First-principles data

- copper (110) (clean starting surface, added sulfur coverage 2.8 nm⁻²), recoil ejection of S from the surface, kick along the outward normal to the S atom, which has 5 S-Cu bonds to the surface and is outermost, 0.72 nm² cell at 0 K, one trajectory after a recoil of 5.594 eV: r2SCAN molecular dynamics kinetic energy of S along the surface normal at t = 9.22 fs 4.89 eV, kinetic energy of S along the surface normal at t = 19.88 fs 3.38 eV, kinetic energy of S along the surface normal at t = 33.39 fs 1.82 eV, kinetic energy of S along the surface normal at t = 48.54 fs 1.07 eV, kinetic energy of S along the surface normal at t = 72.48 fs 0.54 eV, kinetic energy of S along the surface normal at t = 106.46 fs 0.27 eV